Computed values

* amorphous SiO2 with 4.1×10¹⁴ OH/cm², reaction [C2F3O2]* + MoO2Cl2 → Cl* + [C2F3O2]MoO2Cl at a full inhibitor layer of CF3COOH (bound by CF3COOH + OH* → C2O2F3* + H2O; 3.4 per nm²), 1.45 nm² surface unit cell, gas-phase pressure of 10 Pa: transition-state theory on ωB97M-V//r²SCAN+rVV10 (remark: not checked against measurements; one patch of a glass that a learned potential made; the slab has a lower form; with estimated vibrations) log10 of the net turnover frequency in s⁻¹ at 250 °C, neglecting competing reactions -13.6, log10 of the net turnover frequency in s⁻¹ at 400 °C, neglecting competing reactions -10.8, log10 of the net turnover frequency in s⁻¹ at 550 °C, neglecting competing reactions -9.0
* amorphous Al2O3 with 7.2×10¹⁴ OH/cm², reaction O-H* + MoO2Br2 → O-MoO2Br* + HBr at a full inhibitor layer of bis(dimethylamino)dimethylsilane (bound by SiMe2(NMe2)2 + H* → SiC4H12N* + C2H7N; 1.8 per nm²), 1.11 nm² surface unit cell, gas-phase pressure of 10 Pa: transition-state theory on r²SCAN+rVV10 (remark: not checked against measurements; an unconfirmed saddle; one patch of a glass that a learned potential made; the slab has a lower form; with estimated vibrations) log10 of the net turnover frequency in s⁻¹ at 250 °C, neglecting competing reactions 2.6, log10 of the net turnover frequency in s⁻¹ at 400 °C, neglecting competing reactions 1.9, log10 of the net turnover frequency in s⁻¹ at 550 °C, neglecting competing reactions 1.5
* amorphous Si3N4 with 4.3 NH2 and 4.3 NH per nm², carrying the product of Ru(chd)(CO)3 → Ru(chd)(CO)2* + CO, reaction Ru(chd)(CO)2* + H2 → RuH(CO)2(chd·H)* (and then RuC8H10O2 leaves to the gas), 1.16 nm² surface unit cell, gas-phase pressure of 10 Pa: transition-state theory on r²SCAN+rVV10 (remark: not checked against measurements; an upper limit; its edge-sharing tetrahedra may be unusually reactive; one patch of a glass that a learned potential made; the slab has a lower form) log10 of the net turnover frequency in s⁻¹ at 150 °C, neglecting competing reactions -4.8, log10 of the net turnover frequency in s⁻¹ at 250 °C, neglecting competing reactions -3.2, log10 of the net turnover frequency in s⁻¹ at 350 °C, neglecting competing reactions -2.0, log10 of the net turnover frequency in s⁻¹ at 450 °C, neglecting competing reactions -1.2
* amorphous WO3 with 4.1 × 10¹⁴ OH/cm² (model of W native oxide), reaction O-H* + Hf(OiPr)4 → O-Hf(OiPr)3* + iPrOH (Hf(OiPr)4 = tetraisopropoxohafnium), 1.46 nm² surface unit cell, gas-phase pressure of 10 Pa: transition-state theory on optB88-vdW//r²SCAN+rVV10 (remark: r2SCAN+rVV10 missed its lab check on sticking probabilities; an upper limit; no saddle was found; one patch of a glass that a learned potential made; other bonds change too) log10 of the net turnover frequency in s⁻¹ at 150 °C, neglecting competing reactions 4.1, log10 of the net turnover frequency in s⁻¹ at 250 °C, neglecting competing reactions 4.1, log10 of the net turnover frequency in s⁻¹ at 350 °C, neglecting competing reactions 4.0, log10 of the net turnover frequency in s⁻¹ at 450 °C, neglecting competing reactions 4.0
* amorphous HfO2 with 6.7×10¹⁴ OH/cm², reaction O-H* + MoCl5 → O-MoCl4* + HCl at a full inhibitor layer of (dimethylamino)trimethylsilane (bound by SiMe3(NMe2) + H* → SiC3H9* + C2H7N; 2.5 per nm²), less one molecule per cell,, 1.19 nm² surface unit cell, gas-phase pressure of 10 Pa: transition-state theory on optB88-vdW//r²SCAN+rVV10 (remark: not checked against measurements; from a constrained structure, not a true saddle; one patch of a glass that a learned potential made; the true top may be higher; with estimated vibrations) log10 of the net turnover frequency in s⁻¹ at 250 °C, neglecting competing reactions -4.6, log10 of the net turnover frequency in s⁻¹ at 400 °C, neglecting competing reactions -0.8, log10 of the net turnover frequency in s⁻¹ at 550 °C, neglecting competing reactions -0.7
* bare ruthenium(0001), reaction Ru(tmm)(CO)3 → C7H5O3Ru* + H* (by C-H scission; Ru(tmm)(CO)3 = tricarbonyl(trimethylenemethane)ruthenium) at a full inhibitor layer of butanethiol (bound by BuSH → C4H9S* + ½ H2; 5.7 per nm²), less one molecule per cell,, 1.57 nm² surface unit cell, gas-phase pressure of 10 Pa: transition-state theory on rev-vdW-DF2//r²SCAN+rVV10 (remark: not checked against measurements; an unconfirmed saddle; assumes that the H is carried off; with estimated vibrations) log10 of the net turnover frequency in s⁻¹ at 150 °C, neglecting competing reactions -11.2, log10 of the net turnover frequency in s⁻¹ at 250 °C, neglecting competing reactions -9.3, log10 of the net turnover frequency in s⁻¹ at 350 °C, neglecting competing reactions -8.0
* bare molybdenum(110), reaction [CH3S]* + MoO2Cl2 → Cl* + [CH3S]MoO2Cl at a full inhibitor layer of methanethiol (bound by MeSH → CH3S* + ½ H2; 7.8 per nm²), less one molecule per cell,, 1.54 nm² surface unit cell, gas-phase pressure of 10 Pa: transition-state theory on r²SCAN+rVV10 (remark: not checked against measurements; no saddle was found; the products lie above the transition state; with estimated vibrations) log10 of the net turnover frequency in s⁻¹ at 250 °C, neglecting competing reactions -11.2, log10 of the net turnover frequency in s⁻¹ at 400 °C, neglecting competing reactions -4.4, log10 of the net turnover frequency in s⁻¹ at 550 °C, neglecting competing reactions -0.2
* amorphous Ta2O5 with 4.7×10¹⁴ OH/cm², reaction [C5H7O2]* + MoCl5 → Cl* + [C5H7O2]MoCl4* at a full inhibitor layer of acetylacetone (enol) (bound by Hacac + OH* → C5H7O2* + H2O; 3.1 per nm²), 1.27 nm² surface unit cell, gas-phase pressure of 10 Pa: transition-state theory on rev-vdW-DF2//r²SCAN+rVV10 (remark: not checked against measurements; a higher saddle may lie on the way; an unconfirmed saddle; in the adsorbed product the ligand only bridges to the surface; one patch of a glass that a learned potential made; the product can fall back, so it assumes a further step that takes 1 s; the slab has a lower form; with estimated vibrations) log10 of the net turnover frequency in s⁻¹ at 250 °C, neglecting competing reactions -9.7, log10 of the net turnover frequency in s⁻¹ at 400 °C, neglecting competing reactions -10.4, log10 of the net turnover frequency in s⁻¹ at 550 °C, neglecting competing reactions -10.9
* hydroxylated monoclinic ZrO2(-111), with 4.5 bridging OH per nm², carrying the product of O-H* + Ru(tmm)(CO)3 → O-Ru(CO)3(tmm·H)*, reaction Ru(CO)3(tmm·H)* + H2 → Ru(CO)2(tmm·H)(H2)* + CO, 1.33 nm² surface unit cell, gas-phase pressure of 10 Pa: transition-state theory on HSE06-D3(BJ)//r²SCAN+rVV10 (remark: not checked against measurements; a lower path may exist; the ligand could probably leave far faster unaided) log10 of the net turnover frequency in s⁻¹ at 150 °C, neglecting competing reactions -5.6, log10 of the net turnover frequency in s⁻¹ at 250 °C, neglecting competing reactions -3.5, log10 of the net turnover frequency in s⁻¹ at 350 °C, neglecting competing reactions -2.1, log10 of the net turnover frequency in s⁻¹ at 450 °C, neglecting competing reactions -1.1
* bare tungsten(110), reaction [C2H3O2]* + HfCpCl3 → Cl* + [C2H3O2]Hf(C5H5)Cl2* (HfCpCl3 = trichloro(cyclopentadienyl)hafnium) at a full inhibitor layer of acetic acid (bound by AcOH → C2H3O2* + ½ H2; 7.4 per nm²), less one molecule per cell,, 1.48 nm² surface unit cell, gas-phase pressure of 10 Pa: transition-state theory on r²SCAN+rVV10 (remark: not checked against measurements; a product has no bond to the surface, and might desorb; an unconfirmed saddle; the product can fall back, so it assumes a further step that takes 1 s; with estimated vibrations) log10 of the net turnover frequency in s⁻¹ at 150 °C, neglecting competing reactions -23.7, log10 of the net turnover frequency in s⁻¹ at 250 °C, neglecting competing reactions -19.5, log10 of the net turnover frequency in s⁻¹ at 350 °C, neglecting competing reactions -17.6
* bare TiN(100) surface, reaction Ru(tmm)(CO)3 → Ru(tmm)(CO)2* + CO* (Ru(tmm)(CO)3 = tricarbonyl(trimethylenemethane)ruthenium) at a full inhibitor layer of pyridine (bound by pyridine → C5H4N* + ½ H2; 4.5 per nm²), 1.78 nm² surface unit cell, gas-phase pressure of 10 Pa: transition-state theory on rev-vdW-DF2//r²SCAN+rVV10 (remark: not checked against measurements; a by-product's leaving isn't counted; an unconfirmed saddle; its electronic state is in doubt; the product can fall back, so it assumes a further step that takes 1 s; the top may be a constrained point on the way into the layer; with estimated vibrations) log10 of the net turnover frequency in s⁻¹ at 150 °C, neglecting competing reactions -26.7, log10 of the net turnover frequency in s⁻¹ at 250 °C, neglecting competing reactions -24.2, log10 of the net turnover frequency in s⁻¹ at 350 °C, neglecting competing reactions -22.5